Simulation summary

crystal  system  functional  remark  result
slab model of the orthorhombic Pbcn ZrO₂ (100) surface (free-standing, 4 cation layers)  5.0 x 5.6 x 5.2 Å reference cell for hkl, uncovered surfaces  r2SCAN+rVV10  not checked against measurements; the Pbcn crystal isn't quite a minimum; the film left that phase as it relaxed, and what it became depends on the search; the k-mesh can miss a band edge  ionisation energy (mean of both faces) 7.68 eV; electron affinity χ (two-surface average) 3.66 eV; theoretical band gap (counting any surface states) 4.02 eV
a free-standing (011) film of 8 cation layers cut from monoclinic (P21/c) HfO2  with 3 × (O replaced by 2 F) on each face per 37 Å² cell  one-shot HSE06 on r2SCAN+rVV10 orbitals and geometries  not checked against measurements; the k-mesh can miss a band edge  ionisation energy (mean of both faces) 10.67 eV; electron affinity χ (two-surface average) 4.58 eV; theoretical band gap (counting any surface states) 6.09 eV
free-standing (011) slab of polar orthorhombic (Pca21) Hf₀.₅Zr₀.₅O₂ with 8 cation layers  polar c axis, layer-by-layer Hf/Zr ordering, 3 adsorbed HF per face per 37 Å² surface unit cell  one-shot HSE06 on r2SCAN+rVV10 orbitals and geometries  this method missed its lab check; sensitive to the arrangement of H; the k-mesh can miss a band edge  E_vac − E_VBM(bulk) at the positive polar surface 7.61 eV; bulk-referenced ionization potential of the negatively polarized surface 9.20 eV
theta-Al₂O₃ (100) slab model (space group C2/m, 3 cation layers, no substrate)  11.8 x 2.9 x 5.6 Å reference cell for hkl, uncovered surfaces  r2SCAN+rVV10  not checked against measurements; the k-mesh can miss a band edge  ionization potential (IP) at the face with the higher vacuum level 8.51 eV; E_vac − E_VBM at the surface with the lower E_vac 5.86 eV; electron affinity (EA) at the higher-vacuum-level face 4.62 eV; EEA on the low-vacuum-level side of the slab 1.97 eV; theoretical band gap (counting any surface states) 3.89 eV
unsupported w-ZnO(112̄0) film (P6_3mc, 10 cation layers)  each surface carrying 1 added NH₃ per 29 Å²  r2SCAN+rVV10  the same calculation in HSE06 missed its lab check; sensitive to the arrangement of H; the k-mesh can miss a band edge  E_vac − E_VBM(bulk) averaged over both surfaces 4.31 eV
freestanding (001)-oriented brookite (Pbca) TiO₂ film 3 cation layers thick  9.2 x 5.4 x 5.1 Å reference cell for hkl, uncovered surfaces  one-shot HSE06 on r2SCAN+rVV10 orbitals and geometries  this method missed its lab check; it may have no barrier to the lower form; only metastable; the k-mesh can miss a band edge  E_vac − E_VBM(bulk) averaged over both surfaces 8.14 eV
free-standing HfO₂ slab (parent phase: monoclinic P21/c, orientation: (1̄11), cation layers: 6)  bare, doped with 1 Al for Hf and 1 F for O per 44 Å² cell, dopants in the middle layers  r2SCAN+rVV10  not checked against measurements; the k-mesh can miss a band edge  ionization potential (IP) at the face with the higher vacuum level 6.87 eV; E_vac − E_VBM at the surface with the lower E_vac 6.81 eV; electron affinity (EA) at the higher-vacuum-level face 2.63 eV; EEA on the low-vacuum-level side of the slab 2.56 eV; theoretical band gap (counting any surface states) 4.24 eV
a free-standing (100) film of 6 cation layers cut from body-centred tetragonal (P42/mnm) GaN  indexed on a 5.5 × 5.5 × 3.2 Å cell, 2×1 cell, with 2 H2O taken up on each face per 35 Å² cell  one-shot HSE06 on r2SCAN+rVV10 orbitals and geometries  not checked against measurements; sensitive to the arrangement of H; the k-mesh can miss a band edge  ionisation energy (mean of both faces) 5.25 eV; electron affinity χ (two-surface average) 2.01 eV; theoretical band gap (counting any surface states) 3.25 eV
isolated AlN(110) slab of 9 cation planes built from the B1 (Fm-3m) phase  adsorbate-free  one-shot HSE06 on r2SCAN+rVV10 orbitals and geometries  this method missed its lab check; the k-mesh can miss a band edge  E_vac − E_VBM(bulk) averaged over both surfaces 6.05 eV